Simulation summary

Crystal & Space group & Case & Functional & Remark & Result \\
\hline
RuAl (ruthenium aluminide) & Pm-3m & bismuth diffusing by the vacancy mechanism, replacing ruthenium, with a ruthenium-site vacancy as its partner & PBEsol on r2SCAN geometries & the same calculation in r2SCAN missed its lab check; may not be converged with the cell's size; an upper bound & diffusion activation energy at constant vacancy concentration 2.26 eV \\
wurtzite ZnO(0001) fluorinated with 5.6 bridging F nm⁻² & - & etch step *ZnF + *O + HF(g) + H2O(g) → *ZnF-F + *O-H + H2O(g), where F is shared with Zn and Zn (HF splitting its H-F bond over ZnF and O, with H2O as the proton's relay), initial-state bond distances from one O at the site to Zn: 1.94, 2.01, 2.04 and 2.05 Å, surface cell of 1.08 nm² & HSE06-D3(BJ)//r2SCAN+rVV10 & not checked against measurements; a barrierless path may exist; a higher saddle may lie on the way; the barrier may be largely the molecule's release from another site; the polar slab has an unscreened field; the saddle covers only a later part of the step & reaction barrier measured from the adsorbed initial state 1.08 eV; E(TS) − E(separated reactants) -0.97 eV; max(E_later − E_earlier) over all pairs of states on the reaction pathway, desorption included 1.24 eV \\
excess hydrogen atom in a-Ta75Si25 & - & single supercell, highest TS on the easiest percolation path, d(Ta) = 1.85, 1.89, 1.91 Å & DFT-r2SCAN & a learned potential made the glass & Bader charge on H -0.64 e; H partial volume (approx.) 2.7 Å^3; displacement of the most displaced host atom (Ta) 0.17 Å \\
H diffusion along the coincidence interface of Ru(0001) with N-terminated wurtzite AlN(000-1) & - & 4:3 coincidence cell, rotation angle 30°, AlN strained by 0.5% and 0.5% & DFT-r2SCAN & this method missed its lab check; an idealized interface & E_m(H_i) along [2-1-10] 0.54 eV; E_m(H_i) along [01-10] 0.54 eV \\
amorphous 1:2:1 indium-gallium-zinc oxide & - & Ga atom (with a share of the trapped electrons; neighbours O at 1.85, 1.87 and 1.87 Å; nearest metal Zn at 2.48 Å; 1.28 Å from the defect) at an O vacancy (charge 0; the missing O was bonded to 2 Ga and 2 Zn; nearest metals Ga at 1.3 Å, Zn at 1.8 Å, Zn at 2.0 Å, Ga at 2.4 Å and Ga at 3.2 Å) & HSE06 ΔSCF on r2SCAN geometries & not checked against measurements; a learned potential made the glass; includes a lasting rearrangement of the glass & Ga 2p binding energy relative to the average for gallium in the defect-free film -0.28 eV \\
LaCl3(10-10) & - & reaction La* + 3 Cl* + en(g) → La vacancy + LaCl3(en)(g) (en = ethylenediamine) at a top La atom (originally bonded to 8 Cl), in-plane supercell area: 1.96 nm2 & rev-vdW-DF2//r2SCAN+rVV10 & not checked against measurements & ΔE_rxn per atom removed (overall reaction) 2.51 eV \\
amorphous In-Ga oxide (In:Ga = 1:1) & - & In atom (bonded to 6 O at 2.05 to 2.44 Å), defect-free, quenched sample 6 & r2SCAN with semicore states & such values missed their lab check, which had only other elements; a learned potential made the glass & nuclear quadrupole interaction constant C_Q(¹¹⁵In) 358 MHz \\
gaseous YEt2(OH)⁺ & - & doublet, rearranged, cation of: diethyl(hydroxo)yttrium & ωB97X-D3(BJ) & - & minimum Y-C distance 2.255 Å; distance between Y and O 1.959 Å \\
interstitial hydrogen in amorphous indium gallium magnesium oxide (In:Ga:Mg = 1:1:1) & - & sample #4, 154 atoms & HISS + transition-state theory with r2SCAN prefactors & a learned potential made the glass; the activation energy is too high, to judge by measurements on In-Ga-Zn oxides & log₁₀ D_eff (cm² s⁻¹) at 100 °C, accounting for trapping in charge state -1, with the Fermi level at the conduction-band minimum -20.6; log₁₀ D_eff (cm² s⁻¹) at 200 °C, accounting for trapping in charge state -1, with the Fermi level at the conduction-band minimum -16.5; log₁₀ D_eff (cm² s⁻¹) at 300 °C, accounting for trapping in charge state -1, with the Fermi level at the conduction-band minimum -13.8; log₁₀ D_eff (cm² s⁻¹) at 400 °C, accounting for trapping in charge state -1, with the Fermi level at the conduction-band minimum -11.8 \\
h-boron nitride & P63/mmc & boron on the nitrogen site, total magnetic moment 1 μB for q = -1 and 0 μB for q = -2 & DD-r2SCAN & one vibration describes it poorly; such values missed their lab check & Huang–Rhys factor in charge state -1, starting from the geometry of charge state -2 31; effective phonon energy ħΩ in charge state -1, along the -1/-2 configuration coordinate 39 meV; Huang–Rhys factor in charge state -2, starting from the geometry of charge state -1 13; effective phonon energy ħΩ in charge state -2, along the -1/-2 configuration coordinate 62 meV; FWHM at 0 K of the luminescence from hole capture by a centre of charge -2 0.57 eV \\
monoclinic hafnium oxide & - & tantalum incorporated on the hafnium sublattice complexed with tin incorporated on the hafnium sublattice, charge -1, atom: Ta with 7 O at 1.90 to 2.19 Å, part of the defect & r2SCAN ΔSCF & such values missed their lab check, which had only other elements; the frozen core may make Ta's shifts 10 to 20% too large; less sure, as charge may have moved towards the hole & Ta 4f binding energy minus that of tantalum substituting for hafnium in charge state +1 -1.47 eV; final-state component of the Ta 4f CLS (vs. Ta_Hf with q = +1) -0.63 eV \\
amorphous 3:2:1 indium-gallium-zinc oxide & - & O atom (bonded to 1 In, 2 Ga and 1 Zn; 3.38 Å from the defect) at an O vacancy holding one H (charge -1; as H on metal; the missing O was bonded to 2 In, 1 Ga and 1 Zn; nearest metals Ga at 1.6 Å, In at 2.1 Å, In at 2.2 Å, Zn at 2.9 Å and Zn at 3.0 Å) & HSE06 on r2SCAN geometries & such values missed their lab check; a learned potential made the glass; it may ionize in a larger cell; metals trap two of the electrons, and in HSE06 such forms are almost never as stable as charge +1; the sign means little, as η is near 1 & ¹⁷O quadrupole coupling constant (C_Q) 1.49 MHz \\
surface step MoCl5* + SiH3* → MoCl4* + SiH3Cl* on the silicon-terminated (110) face of Mo5Si3 & - & - & harmonic transition-state theory on r2SCAN+rVV10//rev-vdW-DF2 & the same calculation in rev-vdW-DF2 missed its lab check on barriers; a bond is so stretched that an adsorbate may be little more than its pieces; a much lower path may exist; only an estimate, as no saddle converged; further bonds break past the saddle & lg(k_rev/s⁻¹) at 300 °C, site-normalised, unit coverages -12.2 \\
bare Al(111) & - & ordered monolayer of the carboxylic acid C11H5F17O2 (R-COOH → RCOO* + ½ H2, R = 1H,1H,2H,2H-perfluorodecyl), 2.9 molecules per nm², 1 per cell & optB88-vdW on rev-vdW-DF2 geometries & not checked against measurements; a thicker slab binds a little more weakly & ΔE_rxn per molecule (vs uncoated surface + gas, negative if favourable) -3.07 eV \\
rutile tin dioxide & - & tin vacancy complexed with niobium incorporated on the tin sublattice, charge -2, spin 1/2, about C1 symmetry, nucleus: Nb with 6 O at 1.80 to 2.17 Å, part of the defect, 5.02 Å from the atom with the most spin & PBEsol on HSE06 geometries & transition-metal guests' couplings missed their lab check & ⁹³Nb Fermi contact hyperfine coupling a_iso -0.41 MHz; axial part (A∥ − A_iso)/2 of the niobium-93 hyperfine tensor 0.13 MHz \\
Cu adatom on Au(100) & - & - & DFT-PBEsol & the same calculation in r2SCAN+rVV10 missed its lab check on barriers & hopping diffusion barrier E_hop along the lowest-barrier direction 0.906 eV; E_a for exchange with a surface atom 0.385 eV \\
alpha-alumina & R-3c & technetium incorporated on the aluminum sublattice, total magnetic moment 3 μB for q = +1 and 2 μB for q = 0 & DD-r2SCAN & such values missed their lab check & Franck–Condon relaxation energy in charge state +1 after a vertical transition from charge state 0 1.12 eV; Huang–Rhys factor in charge state +1, starting from the geometry of charge state 0 12; effective phonon energy ħΩ in charge state +1, along the +1/0 configuration coordinate 84 meV; Franck–Condon relaxation energy in charge state 0 after a vertical transition from charge state +1 1.12 eV; Huang–Rhys factor in charge state 0, starting from the geometry of charge state +1 12; effective phonon energy ħΩ in charge state 0, along the +1/0 configuration coordinate 83 meV \\
clean InP(110) surface & - & reaction Ga(CH3)3(g) → Ga(CH3)2* + CH3* (dissociative adsorption; Ga(CH3)2 goes to the P atom and CH3 to the In atom) at two top atoms that face each other across a trough (bare In and bare P), computational cell spanning 1.47 nm^2 & RPBE//r2SCAN+rVV10 & not checked against measurements & energy change on reactant adsorption (adsorbed minus separated) 0.04 eV; energy of reaction from isolated reactants to product 0.05 eV \\
wurtzite AlN alloyed with Mg and Zr at 8.33% and 8.33% of the cation sites, respectively & - & film orientation (0001), biaxial strain 0%, one Al40Mg4Zr4N48 SQS, switching path: uniform, via layered hexagonal & DFT (LDA) & not checked against measurements & energy barrier for polarization reversal 291.4 meV per formula unit; energy difference between the reversed and initial states at fixed dopant positions 3.2 meV per formula unit; half of the polarisation reversal 2P_s along the c-axis 124.0 μC/cm2 \\
diffusion of the interstitial N along the coincidence interface of NiAl(110) with N-terminated wurtzite AlN(000-1) & - & 8:11 coincidence cell, rotation angle 12.4°, AlN strained by 3.7% and -2.7% & DFT-r2SCAN & this method missed its lab check; an idealized interface & segregation energy of the defect from the NiAl lattice interior (negative = trapped at the boundary) -2.21 eV \\
inward diffusion of N at the stepped Ru(10-15) surface & - & 1.0 N atoms/nm², from its most stable site up to 2.15 Å deep to that 2.15 to 4.3 Å deep & r2SCAN+rVV10 on rescaled rev-vdW-DF2 geometries & not checked against measurements; not the effective barrier, as the route passes a lower minimum that would trap the atom & energy of the saddle point relative to the starting site, without zero-point energy 2.54 eV \\
bare InAs(110) & - & band of the torsion of CH3 bonded to N (mixed with the In-N stretch of N bonded to two C and In; skeletal bend at N bonded to two C and In; one mode per cell) at the reacting site after the step SiMe3(NMe2) → SiMe3* + NMe2*, 1.6 nm² cell & rev-vdW-DF2 & the product may have lower forms & harmonic frequency 300 1/cm \\
In-Zn-O in the amorphous phase (In:Zn at. ratio 2:1) & - & In atom (bonded to 5 O; to 6 O without the defect; 2.05 Å from the defect) at an O vacancy (charge 0; the missing O was bonded to 3 In and 1 Zn; nearest metals In at 1.6 Å, Zn at 1.8 Å, In at 2.0 Å, In at 2.9 Å and In at 3.7 Å) & HSE06 on r2SCAN geometries & such values missed their lab check, which had only other elements; a learned potential made the glass; includes a lasting rearrangement of the glass & nuclear quadrupole interaction constant C_Q(¹¹⁵In) -129 MHz \\
isolated Nb atom on free-standing monolayer octahedral (1T) PtSe2 with one Pt site vacant & - & at the saddle point for penetration through the sheet & r2SCAN+rVV10 & - & z − z_mid, with z_mid the mid-plane of the sheet 2.17 Å; Bader charge of Nb 1.37 e; site-projected moment of Nb (Hirshfeld scheme) 1.23 Bohr magnetons; total magnetization 1 Bohr magnetons; minimum Nb–Se distance 2.37 Å; minimum Nb–Pt distance 2.49 Å \\